Calculated properties

r2SCAN predicts that Al on Ga's site with added F near the interface of amorphous Al2O3 on amorphous InGaZnO4 (0.4 Å into the amorphous InGaZnO4 from interface 1) (remark: one site in one model; shallow levels aren't counted; includes a wider rearrangement of the stack; a charge that is stable in HSE06 wasn't tried in r2SCAN) has a stable charge state at the a-InGaZnO4 VBM of 1 e and a stable charge state with the Fermi level at the conduction band minimum of a-InGaZnO4 of -1 e.
HSE06 predicts that N_O+F near the a-SiO2/a-InGaZnO4 interface (model 2) (1.5 angstroms inside the InGaZnO4 (amorphous) from interface 1) (remark: one site in one model; shallow levels aren't counted; includes a wider rearrangement of the stack; its depth differs with its charge) has a stable charge state at the a-InGaZnO4 VBM of 4 e and a stable charge state with the Fermi level at the conduction band minimum of a-InGaZnO4 of 0.00 e.
TASK gives O vacancy with added H near the amorphous HfO2/amorphous InGaZnO4 interface (0.0 angstroms inside the HfO2 (amorphous) from interface 1) (remark: one site in one model; shallow levels aren't counted; the passivant doesn't stay bonded at the defect; includes a wider rearrangement of the stack; its depth differs with its charge) a stable charge state at the a-InGaZnO4 VBM of 3 e and a stable charge state with the Fermi level at the conduction band minimum of a-InGaZnO4 of 1 e.